Simulation summary

DFT (r2SCAN) gives an In atom (with a share of the trapped electrons; neighbours O at 2.10, 2.11, 2.12 and 2.51 Å; nearest metal Ga at 2.76 Å; 1.8 Å from the defect) at an O vacancy (charge 0; the missing O was bonded to 1 In, 1 Ga and 2 Zn; nearest metals Ga at 1.7 Å, In at 1.8 Å, Zn at 2.5 Å, Zn at 2.6 Å and Ga at 3.4 Å) in InGaZnO<sub>4</sub> quenched into the amorphous state at 270 K ps⁻¹ (remark: such values missed their lab check, which had only other elements; a learned potential made the glass) a quadrupole coupling constant C_Q of ¹¹⁵In of -197 MHz and an EFG tensor asymmetry of 0.87.